Simulation summary

Calculations on VNi8B2 in C2/m with r2SCAN yield an EFG tensor eigenvalue Vzz for V of -0.65 ×10²¹ V/m², a η of the EFG at V of 0.61, a V quadrupolar coupling constant CQ (absolute value) of 0.816 MHz, a highest pure quadrupole resonance frequency of vanadium of 0.168 MHz, an EFG tensor eigenvalue Vzz for B of 0.35 ×10²¹ V/m² and a η of the EFG at B of 0.59.